DFT results

Formula & Space group & Case & Theory & Mean radial shift ⟨Δr⟩ of the defect's first neighbours (negative if inward) [Å] & max. displacement of host atoms [Å] \\
\hline
Fe$_{5}$Co$_{7}$Pt$_{2}$ & C2/m & neutral antisite iron on the cobalt sublattice (next to 6 Co, 7 Fe and 1 Pt), supercell size: 28 atoms & r²SCAN & 0.006 & 0.018 \\